Simulation summary

| Crystal | Space group | System | Functional | Result |
|---|---|---|---|---|
| Rh₂PdSn₂ | P4/mbm, No. 127 | - | r2SCAN | Rh–Sn nearest-neighbor distance 2.64 angstrom; Pd–Sn nearest-neighbor distance 2.83 angstrom |
| Tl3Ac2NpTe6 | C2/m | - | r2SCAN+rVV10 | Vzz at the Ac nucleus 4.25 ×10²¹ V/m²; electric field gradient asymmetry η at the actinium nucleus 0.12 |
| ZnInSnCl5 | C2/c | - | r2SCAN+rVV10 shifted to the HSE06 gap | 589 nm index of refraction with vibration direction nearly normal to (001) 2.03; n(589 nm) at 3° from the a axis 2.07; refractive index nb at 589 nm 2.09 |
| Mn(NH₃)₂Br₂ | C2/m, No. 12 | - | r2SCAN+U+rVV10 | number of electrons in occupied 3d states per Mn atom 5.2; normalized first moment of the occupied Mn 3d projected density of states about the VBM -3.04 eV; number of electrons in occupied 2p states per N atom 4.4; normalized first moment of the occupied N 2p projected density of states about the VBM -6.04 eV; number of electrons in occupied 1s states per H atom 0.5; normalized first moment of the occupied H 1s projected density of states about the VBM -7.29 eV |
| YSc₂PtGa₃Ge₂ | Amm2, No. 38 | - | r2SCAN | average interband ε₂ between 800 and 2500 nm 23 |
| CuNiPtS₄ | Imma, No. 74 | - | r2SCAN | Cu–S nearest-neighbor distance 2.27 angstrom; Ni–S nearest-neighbor distance 2.31 angstrom; Pt–S nearest-neighbor distance 2.38 angstrom |
| Pr3SbO7 | Cmcm | 121Sb Mössbauer spectrum | r2SCAN | Sb isomer shift relative to InSb 7.98 mm/s; Sb quadrupole coupling constant -5.24 mm/s; Vzz at the Sb nucleus 11.9 ×10²¹ V/m²; electric field gradient asymmetry η at the antimony nucleus 0.09 |
| Sc₂CoNi₃Si₄ | P4̄m2, No. 115 | - | r2SCAN | stiffness matrix element C11 250 GPa; stiffness matrix element C12 78.4 GPa; stiffness matrix element C13 134 GPa; stiffness matrix element C33 241 GPa; stiffness matrix element C44 83.0 GPa; stiffness matrix element C66 71.2 GPa |